At the DFT-HSE06 level, HfGeSnSiO8 (I-4m2) shows a theoretical energy gap of 2.55 eV.